Computed values

| crystal | symmetry | method | result |
|---|---|---|---|
| Mn₃RhP₂ | #26 | DFT-r2SCAN | mean Bader atomic volume of manganese 10.8 Å3; mean Bader atomic volume of rhodium 15.8 Å3; mean Bader atomic volume of phosphorus 16.1 Å3 |
| Y₃Ir₂In₄ | #174 | DFT-r2SCAN | mean Bader atomic volume of yttrium 16.0 Å3; mean Bader atomic volume of iridium 27.8 Å3; mean Bader atomic volume of indium 24.8 Å3 |
| Y₃Ag₂Sn | #65 | DFT-r2SCAN | mean Bader atomic volume of yttrium 17.5 Å3; mean Bader atomic volume of silver 30.4 Å3; mean Bader atomic volume of tin 36.3 Å3 |
| Na₂Ba₆Cr₂Ru₂O₁₇ | #194 | DFT-r2SCAN | mean Bader atomic volume of sodium 7.3 Å3; mean Bader atomic volume of barium 23.5 Å3; mean Bader atomic volume of chromium 7.5 Å3; mean Bader atomic volume of ruthenium 9.6 Å3; mean Bader atomic volume of oxygen 14.6 Å3 |
| ZrTaRu₂Si₂ | #6 | DFT-r2SCAN | mean Bader atomic volume of zirconium 12.7 Å3; mean Bader atomic volume of tantalum 14.1 Å3; mean Bader atomic volume of ruthenium 17.6 Å3; mean Bader atomic volume of silicon 14.5 Å3 |
| C₄₄H₂₂F₄N₄ | #2 | r²SCAN+rVV10 | mean Bader atomic volume of carbon 9.7 Å3; mean Bader atomic volume of hydrogen 6.7 Å3; mean Bader atomic volume of nitrogen 22.3 Å3; mean Bader atomic volume of fluorine 14.9 Å3 |
| AgGaSn₃ | #12 | DFT-r2SCAN | mean Bader atomic volume of silver 21.2 Å3; mean Bader atomic volume of gallium 20.9 Å3; mean Bader atomic volume of tin 28.6 Å3 |
| Y₄AgAl | #123 | DFT-r2SCAN | mean Bader atomic volume of yttrium 22.7 Å3; mean Bader atomic volume of silver 33.0 Å3; mean Bader atomic volume of aluminum 34.2 Å3 |
| GdPuO₄ | #141 | r²SCAN+U | mean Bader atomic volume of gadolinium 13.6 Å3; mean Bader atomic volume of plutonium 14.2 Å3; mean Bader atomic volume of oxygen 12.3 Å3 |
| BaLaAgTe₃ | #63 | r²SCAN+rVV10 | mean Bader atomic volume of silver 23.1 Å3; mean Bader atomic volume of barium 28.9 Å3; mean Bader atomic volume of lanthanum 23.0 Å3; mean Bader atomic volume of tellurium 43.3 Å3 |
| K₄SrNp₃O₁₂ | #229 | r²SCAN+U | mean Bader atomic volume of potassium 19.0 Å3; mean Bader atomic volume of strontium 16.1 Å3; mean Bader atomic volume of neptunium 14.0 Å3; mean Bader atomic volume of oxygen 15.7 Å3 |
| LaCoGa | #62 | DFT-r2SCAN | mean Bader atomic volume of lanthanum 22.4 Å3; mean Bader atomic volume of cobalt 17.4 Å3; mean Bader atomic volume of gallium 20.4 Å3 |
| SrPdIn₂Si | #107 | DFT-r2SCAN | mean Bader atomic volume of strontium 19.4 Å3; mean Bader atomic volume of palladium 24.9 Å3; mean Bader atomic volume of indium 22.9 Å3; mean Bader atomic volume of silicon 24.9 Å3 |
| TlAuPSe₂S | #12 | r²SCAN+rVV10 | mean Bader atomic volume of thallium 29.2 Å3; mean Bader atomic volume of gold 25.5 Å3; mean Bader atomic volume of phosphorus 13.1 Å3; mean Bader atomic volume of selenium 27.9 Å3; mean Bader atomic volume of sulfur 28.2 Å3 |
| ZrMn₃Rh₄ | #229 | DFT-r2SCAN | mean Bader atomic volume of zirconium 11.9 Å3; mean Bader atomic volume of manganese 11.1 Å3; mean Bader atomic volume of rhodium 18.6 Å3 |
| Ba3Ni2Zn4 | C2/m | DFT-r2SCAN | mean Bader atomic volume of barium 29.4 Å3; mean Bader atomic volume of nickel 22.1 Å3; mean Bader atomic volume of zinc 23.6 Å3 |
| calcite-type InBO3 | R-3c | DFT-r2SCAN | mean Bader atomic volume of indium 11.3 Å3; mean Bader atomic volume of boron 1.5 Å3; mean Bader atomic volume of oxygen 13.2 Å3 |
| C₁₁H₉ClO₄ | #4 | r²SCAN+rVV10 | mean Bader atomic volume of carbon 8.8 Å3; mean Bader atomic volume of hydrogen 5.9 Å3; mean Bader atomic volume of oxygen 14.9 Å3; mean Bader atomic volume of chlorine 26.3 Å3 |
| Nb2TeSe3 | P3m1 | r²SCAN+rVV10 | mean Bader atomic volume of niobium 14.4 Å3; mean Bader atomic volume of tellurium 31.6 Å3; mean Bader atomic volume of selenium 27.1 Å3 |
| La₂YAg₅ | #139 | DFT-r2SCAN | mean Bader atomic volume of lanthanum 24.5 Å3; mean Bader atomic volume of yttrium 16.4 Å3; mean Bader atomic volume of silver 25.6 Å3 |
| C₈H₁₆Br₄S₂Te | #14 | r²SCAN+rVV10 | mean Bader atomic volume of carbon 8.9 Å3; mean Bader atomic volume of hydrogen 6.2 Å3; mean Bader atomic volume of tellurium 20.4 Å3; mean Bader atomic volume of sulfur 22.0 Å3; mean Bader atomic volume of bromine 37.8 Å3 |
| C4H6N2O4 | P-1 | r²SCAN+rVV10 | mean Bader atomic volume of carbon 5.7 Å3; mean Bader atomic volume of hydrogen 4.1 Å3; mean Bader atomic volume of oxygen 15.5 Å3; mean Bader atomic volume of nitrogen 13.8 Å3 |
| Ba₄In₆O₁₃ | #45 | DFT-r2SCAN | mean Bader atomic volume of barium 23.4 Å3; mean Bader atomic volume of indium 13.1 Å3; mean Bader atomic volume of oxygen 14.7 Å3 |
| FeAsP | #31 | DFT-r2SCAN | mean Bader atomic volume of iron 10.1 Å3; mean Bader atomic volume of arsenic 16.3 Å3; mean Bader atomic volume of phosphorus 15.0 Å3 |